Computed values

With RPBE at r2SCAN's lattice, we obtain for substitutional Mg on the Ga site (Mg_Ga) in GaN (gallium mononitride) (charge -1, C3v symmetry, local vibrational mode: the highest of 2, 2-fold degenerate, in a phonon gap) (remark: its lab check passed, but had no case like this) a harm. freq. of 367 cm-1.
With DFT-r2SCAN, we obtain for In on Zn's site next to interstitial H in zinc-blende ZnSe (space group F-43m) (charge 0, C3v symmetry, local vibrational mode: the highest of 2, mainly a stretch of In-H) a harm. freq. of 1517 cm-1, an ω_harm (64-site cell, 1 k-point) of 1522 cm-1 and a wavenumber ν̃ in the harmonic approximation for ²H on the defect's H site of 1077 cm-1.
Calculations on the band of the N-C stretch of CH3 bonded to N (mixed with the C-C stretch of CH3 bonded to C; the lower in wavenumber of 2 such; one mode per cell) at the reacting site after the step Hf(NEtMe)4 → Hf(NEtMe)3* + NEtMe* on bare (0001)-oriented β-Si3N4 surface (simulation cell of 1.5 nm²) with DFT-PBEsol (remark: such values missed their lab check in r2SCAN+rVV10; the product may have lower forms) yield a harm. freq. of 993 cm-1.
With rev-vdW-DF2, we obtain for the band of the bend of SiH bonded to Cl and two Ir (the lower in wavenumber of 2 such; one mode per cell) at the reacting site before the step SiH2Cl* → SiH2* + Cl* (earlier: SiH2Cl2 dissociates at its bond to Cl) on clean (111) surface of iridium (simulation cell of 1.0 nm²) (remark: such values missed their lab check in r2SCAN+rVV10; one H had left the Si atom beforehand, which the equation doesn't show) a harm. freq. of 566 cm-1.
With DFT-PBEsol, we obtain for the band of the O-H stretch of hydrogen-bonded OH bonded to two Hf (one mode per cell) at the reacting site before the step O-H* + O-HfCl3* → (O)2HfCl2* + HCl (earlier: HfCl4 binds at O-H and loses Cl as HCl) on amorphous HfO2 slab bearing 6.7 OH per square nanometer of surface (simulation cell of 1.2 nm²) (remark: such values missed their lab check in r2SCAN+rVV10; one small patch, and a learned potential made the glass) a harm. freq. of 2242 cm-1.
Calculations on a vacancy of Ga next to interstitial H in zinc-blende GaAs (space group F-43m) (charge -2, C3v symmetry, local vibrational mode: the highest of 2, mainly a stretch of As-H) with DFT-r2SCAN yield a harm. freq. of 2166 cm-1, an ω_harm (64-site cell, 1 k-point) of 2176 cm-1 and a wavenumber ν̃ in the harmonic approximation for ²H on the defect's H site of 1542 cm-1.
With DFT-r2SCAN, we obtain for a vacancy of Sc next to interstitial H in cubic Sc2O3 (space group Ia-3) (charge 0, C1 symmetry, local vibrational mode: the 4th highest of 4, a bend or wag of H across its bond to O) (remark: may lie within the host's longitudinal optical band) a harm. freq. of 739 cm-1 and a harmonic wavenumber after ¹⁶O → ¹⁸O isotopic substitution of one oxygen atom 0.98 Å from the defect's hydrogen of 736 cm-1.
With DFT-r2SCAN, we obtain for a P-on-In antisite neighboring substitutional O on the P site (P_In–O_P) in InP (indium monophosphide) (charge +3, C3v symmetry, local vibrational mode: the 2nd highest of 5 found about its light atoms, 2-fold degenerate) a harm. freq. of 412 cm-1, an ω_harm (64-site cell, 1 k-point) of 415 cm-1 and a harmonic vibrational frequency with ¹⁸O substituted for ¹⁶O at the defect O atom of 410 cm-1.